DFT results

NTi in Fm-3m, cleavage through a sheet of Sc on Ti sites in the (100) plane, 2.79 Sc/nm² (1 per 4 in-plane primitive cells), charge-neutral cell, cleaved between planes 2.12 Å apart, Ti and N in the outermost layer of both faces by r²SCAN (remark: not checked against measurements) → W_sep(with Sc) − W_sep(pure) per Sc atom for rigid cleavage -0.41 eV, theoretical cohesive strength for rigid-block separation 30.1 GPa, change in peak cohesive stress (σ_max − σ_max,pure)/σ_max,pure -6.0 %